Calculated properties

Q: What does r2SCAN meta-GGA give for the (102) surface of Ni2O(PO4) (space group Pnma)?
A: The surface energy is 1.03 J/m^2.

Q: What does r2SCAN meta-GGA give for Ba3Y(BO3)3 (10-11) (space group R-3) (remark: perhaps lowered by a distortion)?
A: The surface energy is 1.05 J/m^2.

Q: What does r2SCAN meta-GGA give for the (210) surface of A15 Nb3Pt (space group Pm-3n)?
A: The surface energy is 2.60 J/m^2.

Task: estimate the r2SCAN+rVV10 result for Ga2SiTe (211) (space group I-42d).
Answer: surface energy 0.84 J/m^2